Fe6InSb (P4/mmm)
functional: PBEsol+SOC
average DOS within approximately ±0.2 eV of the Fermi level: 0.777 states/eV per atom
highest spin moment of any atom: 2.493 μ_B
maximum absolute m_orb over all atomic sites: 0.079 μ_B

EuNi2In2 (C2/m)
functional: LDA+U
average DOS within approximately ±0.2 eV of the Fermi level: 0.641 states/eV per atom
spin polarisation near the Fermi level: 4.62 %
highest spin moment of any atom: 6.738 μ_B

HfNi3Si4 (Pm), ε_biax = -1.5% in the (010) plane
functional: r²SCAN-L
average DOS within approximately ±0.2 eV of the Fermi level: 0.408 states/eV per atom
E_strain: 5.616 meV atom⁻¹
average in-plane stress (tensile positive): -3.897 GPa

γ-TiAl
functional: v2-sregTM
average DOS within approximately ±0.2 eV of the Fermi level: 0.869 states/eV per atom
⟨v_F⟩: 3.779 10⁵ m/s

Ti4InSiN2 (P-6m2)
functional: r²SCAN+rVV10
average DOS within approximately ±0.2 eV of the Fermi level: 0.508 states/eV per atom

In2Hf3N4 (P-3m1)
functional: r²SCAN+SOC
average DOS within approximately ±0.2 eV of the Fermi level: 0.190 states/eV per atom

PtNi7 (P-6m2)
functional: HSE06
remark: doubtful: the cells may be in different spin or electronic states, so their differences needn't come from the stated change
average DOS within approximately ±0.2 eV of the Fermi level: 0.423 states/eV per atom
spin polarisation near the Fermi level: -51.16 %
highest spin moment of any atom: 1.015 μ_B

NbWGe (P4/nmm), on the lattice of ZrWGe
functional: r2SCAN
average DOS within approximately ±0.2 eV of the Fermi level: 0.662 states/eV per atom